First-principles data

With r²SCAN, we obtain for Ta$_{4}$Rh$_{5}$Zn (P4/mmm) a bulk modulus of 238 GPa.
Calculations on C14H8Ag2N8 (P-1) with HSE yield a theoretical smallest valence-to-conduction band separation at the same k-point of 2.96 eV and a theoretical fundamental gap including spin–orbit effects of 2.94 eV.
With r²SCAN, we obtain for Ti$_{2}$NbIr (Fm$\bar{3}$m) a Fermi-level density of states of 1.07 per eV per atom.
Calculations on Zr$_{5}$Sn$_{3}$Se (P6$_{3}$/mcm) with r²SCAN yield a Fermi-level DOS projected onto Zr 4d orbitals (per eV per Zr atom) of 0.57, a Fermi-level DOS projected onto Sn 5s orbitals (per eV per Sn atom) of 0.002, a Fermi-level DOS projected onto Sn 5p orbitals (per eV per Sn atom) of 0.055 and a Fermi-level DOS projected onto Se 4p orbitals (per eV per Se atom) of 0.039.
Calculations on Pd$_{5}$AgAu$_{6}$ (Cmmm) with r²SCAN yield a Fermi-level DOS projected onto Pd 4d orbitals (per eV per Pd atom) of 0.46, a Fermi-level DOS projected onto Ag 4d orbitals (per eV per Ag atom) of 0.034 and a Fermi-level DOS projected onto Au 5d orbitals (per eV per Au atom) of 0.10.
Calculations on Ca₃La₂PuN₆ (#12) with r2SCAN shifted to the HSE06 gap yield a refractive index extrapolated to infinite wavelength of 2.71, a clamped-ion dielectric permittivity ε(∞) of 7.36, a n at 589 nm of 3.20, a zero-frequency electronic birefringence Δn(0) of 0.220, a birefringence (λ = 589 nm) of 0.544 and an energy at which direct absorption first reaches 1 per micrometre of 1.68 eV.
With r²SCAN, we obtain for CrFeAl$_{12}$ (Amm2) a shortest Fe–Al distance of 2.40 Å and a shortest Cr–Al distance of 2.46 Å.
Calculations on NaBaZrF$_{7}$ (Pnma) with r²SCAN yield a r2SCAN-calculated gap in the absence of spin-orbit effects of 7.00 eV.
Calculations on iridium-193 Mössbauer spectra of LaIr$_{3}$Sn$_{2}$ (P6/mmm) with r²SCAN yield an Ir isomer shift δ (vs. Ir metal) of -0.87 mm/s.
With HSE, we obtain for K$_{2}$PbZn$_{2}$S$_{4}$ (C2/m) a theoretical smallest valence-to-conduction band separation at the same k-point of 2.46 eV, a theoretical fundamental gap including spin–orbit effects of 2.04 eV and a theoretical minimum direct band gap with spin-orbit coupling of 2.25 eV.
Calculations on La$_{2}$Ni$_{4}$SnSb$_{3}$ (P$\bar{4}$m2) with r²SCAN yield a position of the reflectivity dip of 440 nm and a R at the reflectance dip of 39 %.
With r2SCAN+rVV10, we obtain for C22H18CuN10O14S4 (P-1) a mean atomic volume of 11 Å^3/atom.
Calculations on CaZn$_{2}$BiSb (P3m1) with r2SCAN+rVV10 yield an intraband plasma frequency of 0.71 eV, a square root of the mean-square Fermi velocity of 4.50 ×10⁵ m/s, a resistivity–mean free path product (ρλ) of 499 ×10⁻¹⁶ Ω m², a plasma frequency along the direction where it is lowest of 0.34 eV, a max. plasma freq. of 0.84 eV and a best-axis ρλ of 381 ×10⁻¹⁶ Ω m².
Calculations on Ca2La3Ir2 (C2/m) with r²SCAN yield a density of states at the Fermi energy including spin-orbit interaction of 0.81 per eV per atom and a cohesive energy E$_{c}$ including the spin-orbit interaction of 4.57 eV/atom.
Calculations on Ti$_{4}$Te$_{5}$S (C2/m) with r²SCAN yield an ε″ (interband, 3 eV) of 13 and an ε″ (interband, 5 eV) of 6.7.
Calculations on MgAg$_{5}$Sn (C2/c) with r²SCAN yield an intraband plasma frequency of 5.76 eV, a square root of the mean-square Fermi velocity of 9.29 ×10⁵ m/s, a resistivity–mean free path product (ρλ) of 14.6 ×10⁻¹⁶ Ω m², a plasma frequency along the direction where it is lowest of 5.32 eV, a max. plasma freq. of 6.00 eV and a best-axis ρλ of 13.5 ×10⁻¹⁶ Ω m².
With r²SCAN, we obtain for SrLa$_{2}$Zn$_{9}$ (R$\bar{3}$m) an ε″ (interband, 3 eV) of 9.6 and an ε″ (interband, 5 eV) of 5.6.
Calculations on In2GaBi (P4/mmm) with r2SCAN+rVV10 yield a small-sphere absorption in water over the 400–700 nm range of 4.4 μm²/μm³ and a small-sphere absorption in water over the 700–1350 nm range of 1.4 μm²/μm³.
Calculations on Th$_{5}$Pb$_{4}$ (P6$_{3}$/mcm) with r²SCAN (remark: metallic, and in good metals electrons carry most of the heat) yield a ratio of bulk modulus to shear modulus of 1.83, a speed of longitudinal sound waves of 3.33 km s⁻¹, a shear sound velocity of 1.87 km s⁻¹, an average acoustic velocity of 2.08 km s⁻¹, a T$_{D}$ of 198 K and a κ$_{ph}$,min of 0.40 W/(m K).
Calculations on Na2Ba3(CN2)4 (P21/c) with r2SCAN with spin–orbit coupling yield a bandgap (r2SCAN, SOC included) of 3.78 eV.
With r²SCAN, we obtain for Ba$_{3}$In$_{5}$ (Cmcm) a ΔE$_{f}$ of -0.6 eV/atom.
With r2SCAN+U, we obtain for ZnGaVO4 (C2/m) a shortest Zn–O distance of 1.97 Å, a shortest Ga–O distance of 1.98 Å and a shortest V–O distance of 2.00 Å.
With r²SCAN, we obtain for Li$_{4}$AgNp$_{3}$Se$_{8}$ (R$\bar{3}$m) a n(Ag 4d) per atom summed over filled states of 9.8, a DOS-weighted average of E − E$_{F}$ over occupied Ag 4d states of -3.52 eV, a n(Np 6d) per atom summed over filled states of 2.2, a n(Np 5f) per atom summed over filled states of 4.0, a DOS-weighted average of E − E$_{F}$ over occupied Np 5f states of -1.09 eV and a n(Se 4p) per atom summed over filled states of 4.7.
With r2SCAN+rVV10, we obtain for Tl3Y2PuTe6 (C2/m) a ⟨q$_{Bader}$⟩(Tl) of 0.50 e, a ⟨q$_{Bader}$⟩(Y) of 1.85 e, a ⟨q$_{Bader}$⟩(Pu) of 1.58 e and a ⟨q$_{Bader}$⟩(Te) of -1.13 e.